Simulation summary

A Fe_Ga-Sc_Ga pair in wurtzite GaN [P63mc] (charge +1, spin 2, about C1 symmetry, nucleus: Fe with 4 N at 1.87 to 1.94 Å, part of the defect and with the most spin) was studied in HSE06 (remark: transition-metal guests' couplings missed their lab check; the orbital term is left out, and may be large), where its principal ⁵⁷Fe hyperfine value (smallest in size) equals -9.77 MHz, its principal ⁵⁷Fe hyperfine value (middle in size) equals -14.1 MHz, its principal ⁵⁷Fe hyperfine value (largest in size) equals -17.6 MHz and its core-polarization part of the isotropic ⁵⁷Fe hyperfine coupling equals -30.8 MHz.